Computed values

- Ba2MgB2S6 in C2/m, (100) surface, 5.0 Å film: r²SCAN E_vac − E_VBM 4.4 eV
- CsAuClF2 in C2/m, (010) surface, 9.8 Å film: r²SCAN E_vac − E_VBM 6.4 eV
- Sb2S3 in P-1, sheet, 2 layers: HSE06+D3 E_vac − E_VBM 6.1 eV
- Sn2TeSe6 in C2/m, sheet, 2 layers: DFT-LDA E_vac − E_VBM 5.7 eV
- RbPbTlBr₆ in P312, (112̄0) slab, film thickness 11.3 Å: mBEEF E_vac − E_VBM 7.2 eV
- Sc4C2SSe in P-6m2, (11-20) surface, 6.9 Å film: r²SCAN E_vac − E_VBM 4.3 eV
- BaAg₂SiSe₂Te₂ in Fmm2, (110) slab, film thickness 10.9 Å: PBEsol+SOC E_vac − E_VBM 5.0 eV
- Lu₂ZrO₅ in Cmcm, (001) slab, film thickness 10.7 Å: r²SCAN+D3(BJ)-ATM E_vac − E_VBM 4.7 eV
- ScGeBiTe₄, 2D sheet: r²SCAN (remark: doubtful) E_vac − E_VBM 6.0 eV
- KNa₂VO₄ in I4̄2m, (100) slab, film thickness 5.7 Å: r²SCAN E_vac − E_VBM 6.2 eV
- ordered Cd₀.₄Hg₀.₄Zn₀.₂Se in I4̄m2, (100) slab, film thickness 4.2 Å: r²SCAN E_vac − E_VBM 5.6 eV
- Ag₂SiTe₃ in Cc, (010) slab, film thickness 6.6 Å: r²SCAN E_vac − E_VBM 5.4 eV
- LiI in Fm-3m, (110) surface, 4.2 Å film: r²SCAN+rVV10 E_vac − E_VBM 6.3 eV; vs experimental value: LiI (Fm-3m): ionisation energy = 7.3 eV (photoemission threshold)
- CaPb2Br6, Se substituting for Br (next to 3 Pb) in a sheet, 1 in 18: HISS E_vac − E_VBM 7.6 eV
- NaIn2I3 in Immm, (001) surface, 7.2 Å film: HSE E_vac − E_VBM 5.5 eV
- CaLaAgTe3 in P21/m, (010) surface, 4.3 Å film: HISS+SOC E_vac − E_VBM 6.1 eV
- LaCu2InO4 in P-3m1, (11-20) surface, 5.4 Å film: HSE E_vac − E_VBM 4.8 eV
- Ge₃AsP₂ in C2/m, 2D sheet, 1 ML: r²SCAN+D3(BJ) E_vac − E_VBM 5.8 eV
- Si7C in I-42m, (100) surface, 7.8 Å film: TASK E_vac − E_VBM 4.8 eV
- Al₂Te₃ in Cc, (010) slab, film thickness 19.0 Å: LAK E_vac − E_VBM 5.2 eV
- Cs2ReFBr5 in I4mm, (100) surface, 11.2 Å film: HISS (remark: not the ground state) E_vac − E_VBM 7.2 eV
- CsAcS2 in R3m, (11-20) surface, 6.6 Å film: r²SCAN+rVV10 E_vac − E_VBM 4.0 eV
- ordered Cd₀.₅Zn₀.₅Se₀.₇₅Te₀.₂₅ in R3m, (112̄0) slab, film thickness 8.4 Å: GGA-PBEsol E_vac − E_VBM 5.5 eV
- Ti2Se3 in P21/m, (010) surface, 5.3 Å film: r²SCAN E_vac − E_VBM 4.9 eV
- SrThBr₆, 2D sheet: HISS E_vac − E_VBM 7.9 eV
- ordered W₀.₅Mo₀.₅SSe in P2/m, 2D sheet, thickness of 3 layers: HSE06+D3 (remark: doubtful) E_vac − E_VBM 5.8 eV
- BaTiO₃ in C2/m, (001) slab, film thickness 12.1 Å: HISS+SOC E_vac − E_VBM 7.7 eV
- CdBiS₂Cl in C2/m, (010) slab, film thickness 7.9 Å: GGA-PBEsol E_vac − E_VBM 6.2 eV
- Hf₃S₂SeTe₃ in R3, 2D sheet, thickness of 2 layers: mBEEF E_vac − E_VBM 5.1 eV
- NiTaO₄ in I4₁md, (110) slab, film thickness 7.0 Å: HSE E_vac − E_VBM 8.7 eV
- NbVO5 in P21/m, (010) surface, 3.7 Å film: r²SCAN+D3(BJ) E_vac − E_VBM 7.3 eV
- BaScAuS₃ in Cmcm, (110) slab, film thickness 3.8 Å: HSE E_vac − E_VBM 5.5 eV